Calculated properties

Formula, Case, Method, Remark, C_Q(¹⁷O) [MHz]
reduced-density amorphous InGaZnO₄ (ρ = 5.24 g cm⁻³), "O atom (bonded to 1 In and 2 Ga at 1.85 to 2.11 Å), no defects, quench #8", LAK on r²SCAN geometries, such values missed their lab check; a learned potential made the glass, 5.33